## Hg(OH)F (P212121), (010) surface, ending in OF over Hg2H2
r2SCAN results
O surface-atom displacement along the outward normal, referenced to the slab center: -0.02 Å
F surface-atom displacement along the outward normal, referenced to the slab center: -0.17 Å

## Sr4PdO6 (R-3c), (11-20) surface plane, terminated by 2 Sr over 2 O
r2SCAN results
Sr surface-atom displacement along the outward normal, referenced to the slab center: -0.21 Å